Simulation summary

Al4LaSr [F-43m]
functional: DFT-r2SCAN
shear modulus: 44.0 GPa
Young's modulus: 106 GPa
Poisson ratio: 0.21
density: 4.05 g/cm³
hydrostatic bulk modulus: 60.8 GPa
universal anisotropy index: 0.01

IrPdTi6 [Pm-3]
functional: DFT-r2SCAN
shear modulus: 50.2 GPa
Young's modulus: 136 GPa
Poisson ratio: 0.36
density: 7.65 g/cm³
hydrostatic bulk modulus: 159 GPa
universal anisotropy index: 0.59

NdIr5 [P6/mmm]
functional: DFT-r2SCAN
shear modulus: 98.2 GPa
Young's modulus: 260 GPa
Poisson ratio: 0.32
density: 17.4 g/cm³
hydrostatic bulk modulus: 245 GPa
universal anisotropy index: 0.29

BaPt9Y2 [R-3m]
functional: DFT-r2SCAN
shear modulus: 58.5 GPa
Young's modulus: 158 GPa
Poisson ratio: 0.35
density: 15.1 g/cm³
hydrostatic bulk modulus: 171 GPa
universal anisotropy index: 0.72

SrGe3 [I4/mmm]
functional: DFT-r2SCAN
shear modulus: 34.4 GPa
Young's modulus: 84.0 GPa
Poisson ratio: 0.22
density: 5.57 g/cm³
hydrostatic bulk modulus: 50.2 GPa
universal anisotropy index: 0.13

AgBaSTe2Y [Cmcm]
functional: r²SCAN+rVV10
shear modulus: 28.2 GPa
Young's modulus: 70.8 GPa
Poisson ratio: 0.25
density: 5.93 g/cm³
hydrostatic bulk modulus: 47.4 GPa
universal anisotropy index: 0.13

SSb2Te2 [R-3m]
functional: r²SCAN+rVV10
shear modulus: 19.8 GPa
Young's modulus: 49.2 GPa
Poisson ratio: 0.24
density: 5.88 g/cm³
hydrostatic bulk modulus: 28.1 GPa
universal anisotropy index: 1.8

AsFe2PSr [I4mm]
functional: DFT-r2SCAN
shear modulus: 38.3 GPa
Young's modulus: 95.6 GPa
Poisson ratio: 0.25
density: 5.37 g/cm³
hydrostatic bulk modulus: 62.2 GPa
universal anisotropy index: 0.44

MoNd2O10Se2 [P-1]
functional: DFT-r2SCAN
shear modulus: 38.6 GPa
Young's modulus: 98.2 GPa
Poisson ratio: 0.27
density: 5.32 g/cm³
hydrostatic bulk modulus: 70.4 GPa
universal anisotropy index: 0.50

Ca2O4V [P2_1/c]
functional: r²SCAN+U
shear modulus: 37.5 GPa
Young's modulus: 99.8 GPa
Poisson ratio: 0.33
density: 3.51 g/cm³
hydrostatic bulk modulus: 93.7 GPa
universal anisotropy index: 1.4

CrGa2S4 [P-1]
functional: r²SCAN+rVV10
shear modulus: 23.3 GPa
Young's modulus: 58.9 GPa
Poisson ratio: 0.26
density: 3.77 g/cm³
hydrostatic bulk modulus: 37.8 GPa
universal anisotropy index: 1.6
measured: CrGa2S4 (spinel, Fd-3m): density 4.31 g/cm³ (X-ray density)

PtSe2TeY4 [P2/m]
functional: r²SCAN+rVV10
shear modulus: 36.7 GPa
Young's modulus: 93.7 GPa
Poisson ratio: 0.28
density: 6.82 g/cm³
hydrostatic bulk modulus: 69.8 GPa
universal anisotropy index: 1.2

AgCuGa2Y2 [P3m1]
functional: DFT-r2SCAN
shear modulus: 48.1 GPa
Young's modulus: 121 GPa
Poisson ratio: 0.26
density: 6.71 g/cm³
hydrostatic bulk modulus: 81.4 GPa
universal anisotropy index: 0.27

AgF6Mn [P-1]
functional: r²SCAN+U
shear modulus: 17.6 GPa
Young's modulus: 45.1 GPa
Poisson ratio: 0.28
density: 4.53 g/cm³
hydrostatic bulk modulus: 32.3 GPa
universal anisotropy index: 4.6

CSScY [R3m]
functional: DFT-r2SCAN
shear modulus: 83.8 GPa
Young's modulus: 204 GPa
Poisson ratio: 0.22
density: 4.31 g/cm³
hydrostatic bulk modulus: 120 GPa
universal anisotropy index: 0.06

ORhSc3 [Cmcm]
functional: DFT-r2SCAN
shear modulus: 44.4 GPa
Young's modulus: 119 GPa
Poisson ratio: 0.34
density: 5.24 g/cm³
hydrostatic bulk modulus: 125 GPa
universal anisotropy index: 0.83